First-principles data

* Al2NP [P3m1, trigonal], neutral P self-interstitial (P_i), -2% biaxial strain in the (0001) plane of the ordered structure, 36-atom supercell, referenced to the pure elements: SevenNet-l3i5 (machine-learned potential) E_form 0.96 eV
* ordered Cu3P0.5As0.5 [P4/mmm, tetragonal], neutral As antisite on the Cu site (As_Cu) (next to 4 As and 8 Cu), 32-atom simulation cell, with respect to the elemental phases: GGA-PBEsol E_form 1.32 eV
* Al2GaP3 [P3m1, trigonal], neutral P antisite on the Ga site (P_Ga), 24-atom simulation cell, with respect to the elemental phases: DFT-LDA (remark: doubtful: it includes the strain energy of another functional's geometry) E_form 2.52 eV
* ordered Mg0.4Cd0.6Te [Cm, monoclinic], neutral Mg self-interstitial (Mg_i), 30-atom simulation cell, with respect to the elemental phases: GGA-PBE E_form 1.33 eV